{"compound": "FNb3O7", "space_group": "Cmmm, #65", "method": "r2SCAN", "nearest neighbours (Nb–O) [Å]": 1.92, "nearest neighbours (Nb–F) [Å]": 2.13}
{"compound": "Ga5Mg", "space_group": "Cm, #8", "method": "r2SCAN", "nearest neighbours (Ga–Ga) [Å]": 2.76, "nearest neighbours (Mg–Ga) [Å]": 2.84}